Formula	Method	Unit cell dimension a [Å]	Lattice parameter c [Å]	Density ρ [g/cm³]	Average nearest-neighbour interatomic distance [Å]	Smallest interatomic separation [Å]	lab value
chalcopyrite silver thiogallate	PBEsol	5.650	10.49	4.796	2.340	2.287	a = 5.755 Å, density 4.702 g/cm³ (298 K)